First-principles data

| crystal | space group | system | theory | remark | result | measured |
|---|---|---|---|---|---|---|
| SnTe | P63/mmc | started as NiAs type | LDA | - | theoretical VBM–CBM gap 0.00 eV | SnTe (NaCl type, Fm-3m): band gap = 0.3 eV |
| monoclinic ordered Si₀.₅Ge₂.₅N₄ | Pm, No. 6 | biaxially strained by -3% in the (010) plane | PBEsol | - | unit-cell edge length a 7.729 angstrom; unit-cell parameter b 3.100 angstrom; lattice parameter c 7.744 angstrom; density ρ 5.195 g cm⁻³; mean distance to the closest neighbouring atom 1.781 angstrom; minimum first-shell distance around Si 1.704 angstrom | - |
| rhombohedral CdTl₂Se₂O₆ | R-3m, No. 166 | fixed K₂CdSe₂O₆ cell | PW91 | - | theoretical VBM–CBM gap 2.97 eV | - |
| orthorhombic NbZrSi₂ | Pmmm, No. 47 | P = 2.5 GPa | LDA (VWN) | - | N(E) within ~0.2 eV of EF 0.568 states/eV per atom | - |
| hexagonal HgGeN₂ | P-6m2, No. 187 | - | LDA | doubtful: it includes the strain energy of another functional's geometry | formation energy per atom 1.04 eV atom⁻¹ | - |
| CuAu-I ordered InGaAs2 | P-4m2 | - | SevenNet-l3i5 (machine-learned potential) | - | formation energy per atom -0.28 eV atom⁻¹ | - |
| TaNiP | Pnma | - | PBE | - | largest atomic spin magnetic moment 0.000 μ_B | - |
| orthorhombic germanium(II) fluoride | Pnma, No. 62 | - | PBEsol | - | theoretical VBM–CBM gap 3.73 eV | - |
| Ce4MnFe3Si4 | P-4m2 | - | PBEsol | - | atomic volume 17.6 A^3/atom | - |
| monoclinic Al₂Ga₂PSb₃ | Pm, No. 6 | biaxially strained by +2.25% in the (001) plane | PBEsol | - | unit-cell edge length a 7.087 angstrom; unit-cell parameter b 4.306 angstrom; lattice parameter c 7.190 angstrom; density ρ 4.463 g cm⁻³; mean distance to the closest neighbouring atom 2.539 angstrom; minimum first-shell distance around Ga 2.401 angstrom | - |
| cubic zirconium monoarsenide | Fm-3m, No. 225 | - | PBEsol | - | formation energy per atom -1.16 eV atom⁻¹ | - |
| TiCO4 | P63mc | - | PBE | doubtful | direction-averaged hole mass mh (harmonic mean) 1.726 m_e | - |
| HfGa | P-6m2 | - | PBEsol | - | N(E) within ~0.2 eV of EF 1.046 states/eV per atom; Fermi-surface average of vF 3.988 10⁵ m/s | - |
| monoclinic V₃TiO₈ | Cm, No. 8 | biaxially strained by -1.2% in the (001) plane | PBEsol | - | atomic volume 11.1 A^3/atom | - |
| tetragonal ZnCdMg₂O₄ | P4/mmm, No. 123 | biaxially strained by +2% in the (110) plane | PBEsol | - | E(ε) − E(0) 7.422 meV/atom; average in-plane stress (tensile positive) 5.687 GPa | - |
| L12 FePd₃ | Pm-3m, No. 221 | biaxially strained by +2.4% in the (001) plane | PW91 | - | N(E) within ~0.2 eV of EF 0.882 states/eV per atom; Fermi-surface average of vF 3.081 10⁵ m/s; spin polarisation of the electronic states near the Fermi level -46.58 %; largest atomic spin magnetic moment 3.196 μ_B | unstrained FePd3 (AuCu3 type, Pm-3m): ordered moment = 2.73 μB (for Fe, literature value, atomic order possibly incomplete) |
| Cd3Hg2Se5 | I-4m2 | -3.6% biaxial strain in the (110) plane | PBEsol | - | atomic volume 27.9 A^3/atom | - |
| GeSi4C5 | Cm | at 8 GPa | PBE+D3(BJ) | - | theoretical direct gap Eg,dir 1.975 eV | - |
| Hf2CN | Pm | +3.6% shear strain between [001] and [100] | CHGNet 0.3.0 (machine-learned potential) | - | E(ε) − E(0) 3.614 meV/atom; stress in shear 2.668 GPa | - |
| FeN | I4/mmm | - | PBEsol | - | N(E) within ~0.4 eV of EF 1.131 states/eV per atom; largest atomic spin magnetic moment 1.989 μ_B | - |
| orthorhombic NbTi₃N₄ | Cmmm, No. 65 | - | PET-OMAD-S (machine-learned potential) | without LO-TO splitting | highest phonon wavenumber at q = 0 (without LO–TO splitting) 619 cm-1 | - |
| rhombohedral GaInSc₂O₆ | R3, No. 146 | shear strain of +1.5% between the [0001] and [11-20] directions | PBEsol | - | effective mass of electrons 0.47 m_e | - |
| B4 magnesia | - | biaxially strained by +3% in the (11-20) plane | LDA | - | effective mass of electrons 0.33 m_e | - |
| InGa3Al2N6 | P3m1 | +2% biaxial strain in the (11-20) plane, other dimensions held | HSE06@PBE | - | theoretical VBM–CBM gap 1.94 eV | - |